DFT results

Crystal; Symmetry; Case; Functional; Remark; Result
clean Ta(110); -; ordered monolayer of the phosphonic acid C6H6F9O3P (R-PO(OH)2 → RPO3H* + ½ H2, R = 1H,1H,2H,2H-perfluorohexyl), surface density 3.26 molecules per nm², 1 in each cell; r2SCAN+rVV10 on rev-vdW-DF2 geometries; not checked against measurements; "per-molecule reaction energy ΔEr (from the uncoated surface and gaseous reactant, ΔEr < 0 favorable) -3.89 eV; Φ_bare 4.99 eV"
2H-AlN; -; Li–Sc defect pair (Li_Al–Sc_Al), charge +1, spin 3/2, about Cs symmetry, nucleus: Sc with 4 N at 2.03 to 2.08 Å, part of the defect, 3.02 Å from the atom with the most spin; HSE; transition-metal guests' couplings missed their lab check; "Fermi contact hyperfine coupling of ⁴⁵Sc 0.56 MHz; (A∥ − a_iso)/2 for the ⁴⁵Sc nucleus 1.20 MHz"
hexagonal La2O3; P-3m1; Si on La's site next to interstitial H, charge 0, Cs symmetry, local vibrational mode: the 6th highest of 7; r²SCAN; -; "normalized kinetic energy distribution (KED) weight in the mode for a neighboring O atom 1.68 Å away from the defect's Si 0.40; KE(defect H)/KE(mode) 0.32; KE(defect Si)/KE(mode) 0.16; normalized kinetic energy distribution (KED) weight in the mode for a neighboring O atom 1.65 Å away from the defect's Si 0.06; angle between the c axis and the displacement of the defect H atom 55 degrees"
bare Cu(111); -; W atom (bonded to 5 Cl, and to 3 Cu of the surface) of intact adsorbed WCl5, coverage 1.14 per nm²; r2SCAN+rVV10; may be in another magnetic state; "shortest W–Cl bond 2.30 Å; largest bond length d(W–Cl) 2.51 Å; shortest adsorbate–surface W–Cu distance 2.55 Å; distance from W to the farthest surface Cu atom bonded to it 2.91 Å; height along the surface normal, measured from the adsorbate-free slab's topmost heavy atom 2.3 Å"
Mn substituting for Si at the coincidence interface of Si-terminated CoSi2(111) with N-terminated WC-type TaN(0001); -; one solute atom per 0.86 nm², matched at 7:12 surface cells, rotated by 10.9°, TaN strained by -2.2% and -2.2%; RPBE; "the same calculation in r2SCAN missed its lab check; an idealized interface, with no sites tried inside the TaN; a lower structure may exist; the clean interface may be only metastable; the conductor would break within itself first; the fracture surfaces are metastable"; Rice-Wang change in work of separation per solute atom, solute on the CoSi2 fracture surface (negative if embrittling) -0.05 eV
hydroxylated wurtzite ZnO(0001) with a bridging OH density of 5.6 × 10¹⁴ cm⁻²; -; "Zn atom (in C2H5OZn; bonded to O, and to 2 O of the surface) of the adsorbed product of the step O-ZnEt* + N2O → O-Zn(OEt)* + N2 (earlier: ZnEt2 binds at O-H and loses Et as C2H6), adsorbate coverage of 0.92 per nm²"; PBEsol ΔSCF on r2SCAN+rVV10 geometries; "not checked against measurements; the slab has an unscreened polarization field; the product may have lower forms"; Zn 2p3/2 XPS shift relative to Zn bonded to 2 C in diethylzinc vapor -3.65 eV
Si–Co–Si-terminated CoSi2(111) dosed from the pristine state to 3.6 adsorbed S per nm²; -; 1.10 nm² supercell; r2SCAN+rVV10; a rebuilt layer, which a real surface needn't reach; "mean net atomic charge (Bader) of added S with 2 Si neighbours -1.27 e; average S–Si distance for added S with 2 bonded Si neighbours 2.159 Å"
gas-phase dissociative ionization e⁻ + MoCl5(OSiMe3) → MoCl5⁺ + OSiMe3 + 2 e⁻; -; -; PBE0-D3(BJ)//ωB97X-D3(BJ); not checked against measurements; thermodynamic threshold (T = 0 K) 11.67 eV